Calculations on a Br atom (in Br3Hf; bonded to Hf; accepting an H bond from O; Br-Hf 2.61 Å) of the adsorbed product of the step O-H* + HfBr4 → O-HfBr3* + HBr on hydroxylated α-Al2O3(0001), with 15.3 bridging OH per nm² (coverage 0.73 per nm²) with r²SCAN+rVV10 (remark: the product may have lower forms) yield a hydrogen-bond length from H to its acceptor (accepted from O) of 2.40 Å and a height above the adsorbate-free surface's top heavy atom of 2.8 Å.